DFT results

According to DFT-PBE, TaMo2 (I4/mmm) has a minimum optical phonon frequency ω_min at the Γ point (imaginary modes negative) of 161.9 1/cm.